Calculated properties

crystal  symmetry  system  functional  calculated band gap [eV]
orthorhombic ZrCoSi  Pnma  +3% biaxial strain in the (100) plane, other dimensions held  HISS  0.00
monoclinic C8H18N2O4  C2/m  at 2 GPa  GLLB-SC  7.76